DFT results

We ran r²SCAN on an O atom (bonded to 1 In, 1 Ga and 2 Zn; 3.05 Å from the defect) at an O vacancy holding two H (charge +2; as one H on metal and a hydroxyl; the missing O was bonded to 3 In; nearest metals In at 2.0 Å, In at 2.1 Å, In at 2.3 Å, Zn at 3.1 Å and In at 3.2 Å) in a-InGaZnO4 (remark: such values missed their lab check; a learned potential made the glass) and found that its quadrupole coupling C_Q of ¹⁷O is -1.50 MHz and its field-gradient asymmetry η is 0.86.